Simulation summary

Within DFT-PBEsol, ThCr2Si2-type Ba122 is found to have a density of states N(E) averaged over approximately EF ± 0.4 eV of 0.824 states/eV per atom.
Na6ZnSn2 (C2/m) was studied in DFT-PBE, where its density of states N(E) averaged over approximately EF ± 0.4 eV equals 0.174 states/eV per atom.
Within DFT-PBE, CoTe2 (Pa-3) is found to have a density of states N(E) averaged over approximately EF ± 0.4 eV of 0.727 states/eV per atom.
Within MS2, Si4GeC (Pm, no. 6) is found to have a density of states N(E) averaged over approximately EF ± 0.4 eV of 0.201 states/eV per atom.
Within DFT-PBEsol, a neutral Co-on-Si antisite (site 1 of 2) in CoPtSi2 (Pmn21) (32-atom cell) is found to have a density of states N(E) averaged over approximately EF ± 0.4 eV of 0.406 states/eV per atom, a spin polarization near EF of -16.25 %, a cell spin magnetic moment of 3.329 μB and a maximum spin magnetic moment on a single atom of 1.837 μB.
Hf2S (dihafnium sulfide) (P63/mmc, no. 194) was studied in LDA (VWN), where its density of states N(E) averaged over approximately EF ± 0.4 eV equals 0.446 states/eV per atom.
A neutral titanium vacancy defect (VTi) in 1T-titanium diselenide (27 atoms per supercell) was studied in PBE+D3(BJ), where its density of states N(E) averaged over approximately EF ± 0.4 eV equals 0.398 states/eV per atom.
Within DFT-PBE, a neutral Ge vacancy (site 4 of 7) in Sn5Ge11 (Pmm2) (32-atom cell) is found to have a density of states N(E) averaged over approximately EF ± 0.4 eV of 0.211 states/eV per atom.